Simulation summary

| Formula | Space group | Case | Method | Remark | Result |
|---|---|---|---|---|---|
| W3Se4S2 | - | two-dimensional structure | r²SCAN | - | E_vac − E_VBM 5.48 eV |
| Ni2Cu3 | C2/m | - | r²SCAN+rVV10 | doubtful | electronic density of states near the Fermi level (within about 0.2 eV) 0.686 states/eV per atom |